Simulation summary

With r2SCAN+rVV10, we obtain for the band of the torsion of OH bonded to B (mixed with the torsion of OH bonded to Si; the higher in wavenumber of 2 such; one mode per cell) at the reacting site before the step B-O-H* + Hf(NMe2)4 → B-O-Hf(NMe2)3* + HNMe2 (earlier: BCl3 binds at O-H and loses Cl as HCl, then H2O replaces the grafted group's Cl with OH, releasing HCl (twice)) on α-cristobalite SiO2(101) with 4.9 single silanols per nm² (1.6 nm² cell) (remark: such values missed their lab check in r2SCAN+rVV10) a harmonic normal-mode frequency of 559 cm⁻¹.